formula, case, method, remark, result
amorphous-phase Ga2O3, free of defects, LAK on r²SCAN geometries, such values missed their lab check; a learned potential made the glass, "average magnitude of the ¹⁷O quadrupole coupling constant C_Q (mean of 8 melt-quenched structures) 4.82 MHz; ¹⁷O NMR quadrupolar coupling C_Q (mean absolute value, minimum over 8 melt-quench models) 4.68 MHz; average magnitude of the ¹⁷O quadrupole coupling constant C_Q, highest of 8 melt-quenched structures 4.97 MHz; sample-to-sample 1σ of the mean ¹⁷O quadrupolar coupling strength C_Q, 8 quenched samples 0.09 MHz; mean size of the quadrupole coupling C_Q of ⁷¹Ga, mean over 8 quenched samples 16.7 MHz; average magnitude of the ⁷¹Ga quadrupole coupling constant C_Q, minimum of 8 quenched samples 16.1 MHz"
wurtzite AlN co-doped with Ga (16.7% of cation sites) and Gd (16.7% of cation sites), "unstressed, one Al32Ga8Gd8N48 SQS, uniform polarity inversion across the flat-layer hexagonal state", LDA, the same calculation in r2SCAN+rVV10 missed its lab check; real films switch at far lower fields, "intrinsic switching field from the maximum slope of the energy path, forward 30.0 MV/cm; Ec,int from the path's maximum slope, backward direction 30.3 MV/cm"
borosilicate glass with a 4:15 molar ratio of boron to silicon (model composition Si30B8O72), "reaction B-O + HCl → B-Cl + H-O of one molecule with one B-O bond, site selected for a low-lying product state, B–O distance 1.37 Å, first shell of 3 O for the attacked B and 2 B for the leaving O, B–O–B = 130°", rev-vdW-DF2 on r²SCAN+rVV10 geometries, not checked against measurements; the glass is a bond-switching model, reactant complex energy with respect to the isolated molecule and the empty glass -0.44 eV
gaseous NEtMe, name: ethylmethylaminyl radical, binary-encounter-Bethe (BEB) theory on Hartree-Fock orbitals with an ωB97M-V threshold, not checked against measurements, electron-impact total ionization cross section (TICS) at 12 eV 0.258 Å²
bromine transfer from SiBr3* to the Sc/Si-terminated ScSi(010) surface (c < a < b axis convention) to give SiBr2* and Br*, -, rev-vdW-DF2, this method missed its lab check; further bonds break past the saddle, activation barrier relative to the adsorbed reactant 0.04 eV
CO adsorbed on the Ir (100) facet, -, rev-vdW-DF2, this method missed its lab check, "adsorption energy E_ads (negative = bound) -2.24 eV; formation energy relative to CH4(g), H2O(g) and H2(g) 0.51 eV"
amorphous In-Ga-Zn oxide (In:Ga:Zn = 2:3:1), "Ga atom (bonded to 5 O; 2.85 Å from the defect) at interstitial H (charge -1; as a hydroxyl; nearest metals Ga at 2.5 Å, In at 2.7 Å, Ga at 2.9 Å, In at 2.9 Å and Ga at 3.1 Å)", LAK on r²SCAN geometries, "such values missed their lab check; a learned potential made the glass; metals trap two of the electrons, and in HSE06 such forms are almost never as stable as charge +1", ⁷¹Ga quadrupolar coupling constant C_Q -26.2 MHz
Al(CH3)2Cl + HBr → Al(CH3)BrCl + CH4 (gas-phase protonolysis), -, PBE0-D3(BJ)//ωB97X-D3(BJ), -, reaction enthalpy ΔHr (298 K) -155.3 kJ mol⁻¹